First-principles data

Q: What does r2SCAN+rVV10 give for triclinic TaPmBr₈ (space group P-1)?
A: The formation enthalpy is -1.41 eV atom⁻¹.

Q: What does r²SCAN give for La2MgO4 (space group C2/m)?
A: The formation enthalpy is -3.28 eV atom⁻¹.

Q: What does r²SCAN give for tetragonal AlMnN₂ (space group I-42d)?
A: The volume per atom is 10.9 Å³/atom.

Q: What does r²SCAN give for Ti3OsIr (space group Cmcm)?
A: The computed Eg is 0.00 eV.